When MgPdAu intermetallic [Cmcm] is calculated with r2SCAN meta-GGA, the computed Eg^SOC is 0.00 eV.
We ran r2SCAN meta-GGA on PtCaGeSi2 [I4mm] and found that its computed Eg^SOC is 0.00 eV.
When the palladium gallium antimonide Pd5GaSb [P4/mmm] is calculated with HSE06 hybrid DFT, the computed Eg^SOC is 0.00 eV.
We ran r2SCAN+rVV10 on La5SnBi2 intermetallic [Pbam] and found that its computed Eg^SOC is 0.00 eV.